Within ωB97M-V//r²SCAN+rVV10, the etch step (*Si)2(*SiH)SiH + H2O(g) → (*Si)(*SiH)SiH(OH) + *SiH (H2O breaking the Si-Si back bond) on Si(100)-(2×1), with one H on each dimer atom (1.18 nm² cell) (remark: not checked against measurements) is found to have an adsorption energy E_ads prior to reaction, with negative values for exothermic adsorption of -0.26 eV and a reaction energy referenced to the separated reactants of -0.11 eV.
The reaction Hf-O-H* + SiH3(NiPr2) → Hf-O-SiH3* + HNiPr2 (next cycle's ligand exchange; following O-H* + HfCl4 → O-HfCl3* + HCl and then O-HfCl3* + H2O → O-HfCl2(OH)* + HCl and then O-HfCl2(OH)* + H2O → O-HfCl(OH)2* + HCl and then O-HfCl(OH)2* + H2O → O-Hf(OH)3* + HCl; the grafted Hf is bonded to one O and one OH of the surface) on α-cristobalite SiO2(101) with 4.9 single silanols per nm² (1.63 nm² cell) was studied in ωB97M-V//r²SCAN+rVV10 (remark: not checked against measurements), where its E_ads of the unreacted molecule (negative = bound) equals -0.84 eV, its reaction energy from separated reactants to separated products equals -0.74 eV, its reaction energy ΔE, separated reactants → separated products, at the most favorable site found equals -0.83 eV, its reaction energy to the adsorbed product state, referenced to the separated reactants, before desorption equals -1.52 eV and its desorption energy of the gaseous product equals 0.78 eV.
The ligand transfer F* + SiCl4 → Cl* + SiFCl3, which hands Cl to a top Si atom (originally bonded to 3 N and 1 F) on β-phase Si₃N₄(0001) with surface densities of 6.0 nm⁻² for fluorine and 6.0 nm⁻² for NH (surface unit cell of 1.50 nm²) was studied in ωB97M-V//r²SCAN+rVV10 with a CCSD(T) cluster correction (remark: not checked against measurements), where its adsorption energy E_ads prior to reaction, with negative values for exothermic adsorption equals -0.40 eV, its reaction energy from the separated reactants to the separated products equals 0.09 eV, its reaction energy to the adsorbed products, referenced to the separated reactants, excluding desorption equals -0.36 eV and its product desorption energy equals 0.44 eV.
The reaction AsH3(g) → AsH2* + H* (dissociative adsorption; AsH2 goes to the Si atom and H to the Ge atom) at the two atoms of one dimer (bare Ge and bare Si) on clean germanium (001) surface with a 2×1 reconstruction (surface cell area 2.56 nm²) was studied in rev-vdW-DF2//r²SCAN+rVV10 (remark: not checked against measurements), where its E_ads of the unreacted molecule (negative = bound) equals -0.73 eV and its energy of reaction, from isolated reactants to product equals -1.64 eV.